With HSE06-D3(BJ)//r2SCAN+rVV10, we obtain for the reaction O-AlEt2* + O3 → O-AlEt(OOOEt)* (oxidant's insertion; following O-H* + AlEt3 → O-AlEt2* + C2H6; the grafted Al is bonded to one O and one OH of the surface) on α-cristobalite SiO2(101) surface with a single-silanol density of 4.9 nm⁻² (A = 1.63 nm² per surface cell) (remark: not checked against measurements; a barrierless path may exist; a lower path may exist; a spin crossing wasn't calculated; an electron probably moves on adsorption; its electronic state is in doubt; one determinant describes ozone poorly; the surface has already gained unpaired spins) an activation barrier (from the adsorbed state) of 0.16 eV. With HSE06-D3(BJ)//r2SCAN+rVV10, we obtain for the reaction NH3(g) → NH2* + H* (dissociative adsorption) at two top atoms that face each other across a trough (bare Si and bare Si) on otherwise H-saturated Si(110) (A = 1.25 nm² per surface cell) (remark: r2SCAN+rVV10 missed its lab check on barriers) an activation barrier (from the adsorbed state) of 0.28 eV, a transition-state energy (relative to the separated reactants) of -1.40 eV and a reverse barrier of 1.05 eV. Calculations on the reaction CH(CH3)2* → H* + C3H6(g) (β-hydride elimination; the group's β H atom goes to a surface Ge atom that is two bonds from its site) at the two atoms of one dimer (Ge-CH(CH3)2 and Ge-H) on otherwise unpassivated Ge(001)-(2×1) (A = 2.56 nm² per surface cell) with rev-vdW-DF2//r2SCAN+rVV10 (remark: not checked against measurements) yield an activation barrier of 1.65 eV, a reverse barrier (from the adsorbed products) of 0.63 eV and an overall barrier (largest rise from any state to a later one, desorption included) of 1.70 eV. Calculations on the reaction Zn(C2H5)2(g) + NH2* → NH(ZnC2H5)* + C2H6(g) (exchange with a surface group; the two bonds swap partners) at a surface Al atom on otherwise clean AlN(10-10) (a neighbouring N bears H, 1.23 nm² cell) with rev-vdW-DF2//r2SCAN+rVV10 (remark: not checked against measurements; a barrierless path may exist; a higher saddle may lie on the way; a lower path may exist; the saddle covers only a later part of the step) yield an activation barrier (from the start of the path) of 0.96 eV, a transition-state energy (relative to the separated reactants) of -1.64 eV and an overall barrier (largest rise from any state to a later one, desorption included) of 1.01 eV.